Calculated properties

formula  space group  system  method  remark  work function Φ [eV]
WTi2VC4  -  (11-20) slab, approximately 8 Å thick, with Ta on the outermost Ti sites  DFT-r2SCAN  -  4.25
Co3B  Pnma  (100) surface, 5.1 Å film  r2SCAN+rVV10  -  4.51
Y2Cu2Ga  Cmmm  (110)-oriented surface, film 11.6 angstroms in thickness  optB88-vdW  -  2.59
V3SiC  Cmcm  (110) surface, 8.6 Å film  HISS  -  3.43
SrMgPdSi2  I-4m2  (100)-oriented surface, film 6.3 angstroms in thickness  r2SCAN+rVV10  -  3.74
Sr2Ca2Mg  I4/mmm  (110) surface, 8.8 Å film  DFT-r2SCAN  -  2.71
Au3Cu2  Immm  (001) surface, 22.5 Å film  DFT-HSE06  -  4.96
VW3  Fm-3m  (110)-oriented surface, film 8.8 angstroms in thickness  WC  -  4.85
CoPdNi4  P3m1  (11-20)-oriented surface, film 6.3 angstroms in thickness  DFT-PBEsol  -  4.65
CaMgAgGa  F-43m  (110)-oriented surface, film 9.8 angstroms in thickness  r2SCAN+SOC  -  3.12
CoPd2  I4/mmm  (001)-oriented surface, film 11.1 angstroms in thickness  r2SCAN+rVV10  -  4.77
AuSn2Sb  R3m  (11-20)-oriented surface, film 6.2 angstroms in thickness  BEEF-vdW  -  4.46
TiV2Se6  -  neutral Se vacancy (next to 2 Ti and 1 V) in a sheet, 27-atom cell  WC  doubtful  5.12
Zr6N5  C2/m  (110) surface, 9.3 Å film  DFT-r2SCAN  -  3.35
Bi2Sb2S3Te3  -  neutral Bi vacancy in a sheet, 20-atom cell  r2SCAN+rVV10  doubtful  5.51
CaPt2In  P63/mmc  (10-10) surface, 11.8 Å film  rev-vdW-DF2  -  4.02
Ta3NbC  C2/m  (110)-oriented surface, film 9.4 angstroms in thickness  HSE12s  -  3.45
CaMgCu  P4/nmm  (100)-oriented surface, film 12.7 angstroms in thickness  r2SCAN+D3(BJ)  -  3.24
In3Ga2Te5  I4/mmm  (100)-oriented surface, film 8.6 angstroms in thickness  HSE12  -  4.66
Nb4Mn5Al  P4/mmm  (110)-oriented surface, film 8.6 angstroms in thickness  DFT-HSE06  doubtful  4.40
HfZrAg  P4/mmm  (110)-oriented surface, film 4.5 angstroms in thickness  DFT-HSE06  -  3.92
Au4Cu5Zn  -  (100) slab, thickness t ≈ 13 Å (ordered-cell indices), Ag substitution at the outermost Au sites  DFT-HSE06  -  4.22
Ni2AlP  P21/c  (001)-oriented surface, film 7.8 angstroms in thickness  DFT-r2SCAN  -  4.69
NiAgZn4  -  (100) slab, ~13 Å slab cut parallel to {001} of the tetragonal parent structure, with Cd occupying the outermost Zn sites  DFT-HSE06  -  3.69
Sc3AuAl2  P4/mmm  (110)-oriented surface, film 4.8 angstroms in thickness  r2SCAN+SOC  -  3.43
MgSc2Au2  P4/mbm  (100)-oriented surface, film 11.5 angstroms in thickness  MS-B86bl  -  3.34
Ir2Rh  -  (001) slab, approximately 11 Å thick, with Co on the outermost Rh sites  DFT-PBEsol  -  5.29
Ti3VC2Sb2  P3m1  (11-20)-oriented surface, film 6.4 angstroms in thickness  DFT (LDA)  -  4.27
BaIr2As2  I4/mmm  (100)-oriented surface, film 4.0 angstroms in thickness  optB88-vdW  -  4.27
SrAgIn  P-62m  (10-10)-oriented surface, film 13.5 angstroms in thickness  vdW-DF-cx  -  1.88
Y4CoPd  C2/c  (110) surface, 12.7 Å film  DFT-PBEsol  -  3.31
Ni2InSn2  Pmmn  (100)-oriented surface, film 8.8 angstroms in thickness  DFT-HSE06  -  4.43